First-principles data

With DFT-LDA, we obtain for tetragonal Ta3NbMo2 (No. 123) a heat of formation of -0.13 eV atom⁻¹.
Calculations on monoclinic silicon diselenide (No. 9) with GLLB-SC yield a calculated smallest direct gap of 3.520 eV.